{"compound": "wurtzite aluminium nitride", "space_group": "P6₃mc, #186", "system": "Zr_Al–Hᵢ complex, charge -1, spin 1/2, about Cs symmetry, nucleus: Al with 4 N at 1.81 to 1.90 Å, 3.23 Å from the atom with the most spin, mean of 2 alike", "method": "HSE06", "remark": "the sign means little, as η is near 1", "²⁷Al quadrupolar coupling constant [MHz]": 3.78, "EFG asymmetry parameter η": 0.93}
{"compound": "alpha-aluminium oxide", "space_group": "R3̄c, #167", "system": "N_O–Zn_Al complex, charge 0, spin 1, about C1 symmetry, nucleus: Al with 5 O at 1.84 to 1.96 Å and 1 N at 1.94 Å, 1.94 Å from the atom with the most spin", "method": "DD-PBE0 on HSE06 geometries", "²⁷Al quadrupolar coupling constant [MHz]": -2.37, "integrated spin magnetization in the atom's Voronoi volume [electrons]": 0.007}